{"compound": "Si-doped AlGaN (30% Al, [Si] = 10^19 cm⁻³) grown at 1200 °C with Δμ(N) = −1 eV", "method": "VASP (PBEsol, Makov-Payne)", "log10 of the free electrons per cm³": 19.00, "log10 of the cation vacancies per cm³, bound ones included": 8.362, "supersaturation of the donor [eV]": -0.755}
{"compound": "HfO2: polar orthorhombic HfO2 with 1 C and 1 La added, and 1 Hf and 2 O removed, in charge state +1, structure 758e4f", "method": "Our DFT code (PBEsol)", "energy from the start [eV]": -0.71}
{"compound": "Si: the Si(001) surface with 1 Ge, 1 P and 3 H added, structure 6cfb13", "method": "Our DFT code (PBEsol)", "energy from the start [eV]": -2.59}
{"compound": "SrRu₂Si₂(0 0 1) slab", "space_group": "No. 139", "system": "another cut", "method": "r2SCAN", "surface energy [J/m2]": 1.19}
{"compound": "Ca₂DySi₃", "space_group": "No. 63", "method": "r2SCAN", "volume [Å³/atom]": 22.8}
{"compound": "TlAlSi₂As₄", "space_group": "No. 46", "method": "r2SCAN+rVV10", "volume [Å³/atom]": 27.5}
{"compound": "β-Zr", "space_group": "Im-3m", "system": "(100) surface", "method": "r2SCAN", "work function [eV]": 3.16, "experimental value": "Zr (Im-3m): work function 4.13 eV (above the allotropic transition point)"}
{"compound": "CsCu₅TeSe₂", "space_group": "No. 6", "method": "r2SCAN", "formation energy [eV/atom]": -0.33}
{"compound": "PbSbO₂Cl", "space_group": "No. 63", "method": "a calculation of effective masses (r2SCAN on HSE06+D3's structure, without spin-orbit coupling)", "hole mass in the lightest direction [mₑ]": 0.66, "hole mass in the heaviest direction [mₑ]": 4.76, "holes' distance to the next band at their edge [eV]": 1.61, "electrons' least distance to the next band, among the states near their edge [eV]": 0.57, "holes' least distance to the next band, among the states near their edge [eV]": 1.15}
{"compound": "SnCl₂F₂", "space_group": "No. 139", "method": "rev-vdW-DF2", "volume [Å³/atom]": 24.3}
{"compound": "rock-salt RbF", "space_group": "Fm-3m", "system": "start: r²SCAN", "method": "G0W0 from r2SCAN", "least direct gap by G0W0 from r2SCAN [eV]": 9.97, "excess of the least direct gap over the band gap by G0W0 from r2SCAN [eV]": 0.11, "experimental value": "band gap 10.3 eV (NaCl structure)"}
{"compound": "Rh₆PbAs₄", "space_group": "No. 187", "method": "r2SCAN", "volume [Å³/atom]": 15.8}
{"compound": "Na₃FeO₄", "space_group": "No. 12", "method": "r2SCAN+U", "density [g/cm³]": 3.64, "states at Fermi level [per eV per atom]": 0.258}
{"compound": "CuTcO₄", "space_group": "No. 215", "method": "r2SCAN", "volume [Å³/atom]": 12.8}
{"compound": "SrSm₂S₂F₄", "space_group": "No. 139", "method": "r2SCAN", "elongation of the equilibrium shape": 1.05, "flatness of the equilibrium shape": 1, "share of the equilibrium shape on its main form of face [%]": 30, "mean surface energy of the equilibrium shape [J/m²]": 0.70, "formation energy of a 5 nm particle [eV per atom]": -3.557, "sphericity of the equilibrium shape": 0.95}
{"compound": "tetragonal PbTiO3", "space_group": "P4mm", "method": "HSE06", "theoretical least direct gap [eV]": 3.61}
{"compound": "La₂Ni₂Cd(1 0 0) slab", "space_group": "No. 127", "system": "no spin", "method": "r2SCAN+rVV10", "surface energy [J/m2]": 1.28}
{"compound": "GaAs grown in a hydrogen ambient (10^−1 bar, 550 °C, anion share 0.52) with Be at a doping level of 10^18.42 cm⁻³ and given a post-growth anneal at 550 °C", "method": "VASP (PBEsol with hybrid band edges)", "log10 of the holes per cm³": 18.42, "log10 of the compensating charge per cm³": 13.21, "supersaturation [eV]": -0.343}
{"compound": "KVO₃·H₂O", "space_group": "No. 11", "method": "r2SCAN", "formation energy [eV/atom]": -1.95}
{"compound": "GaSb:Be (46% GaAs, [Be] = 10^19.62 cm⁻³, growth temperature 400 °C, anion share 0.45)", "method": "Our DFT code (r2SCAN)", "log10 of the solubility per cm³": 19.99, "supersaturation [eV]": -0.128}
{"compound": "Tl₂BaF₄", "space_group": "No. 139", "method": "evGW0 from PBE", "least direct gap by evGW0 [eV]": 6.10}
{"compound": "ZnTe, doped with 10^18.5 cm⁻³ Li and 10^20.6 cm⁻³ Al, grown at 1000 °C with anion share 1 and 10^−1 bar of hydrogen, annealed at 500 °C", "method": "Our DFT code (r2SCAN)", "log10 of the holes per cm³": 19.71, "log10 of the solubility per cm³": 20.96, "supersaturation [eV]": -0.112}
{"compound": "ScTiV₂Ge₂", "space_group": "No. 99", "method": "r2SCAN", "density [g/cm³]": 5.89, "cohesive energy [eV/atom]": 4.94, "states at Fermi level [per eV per atom]": 0.775}
{"compound": "+1%-strained surface with F-Si-O-Si-CH₃ dimer units", "method": "PBE", "strain and crowding energy [eV per dimer]": 0.02, "ionisation energy [eV]": 4.91}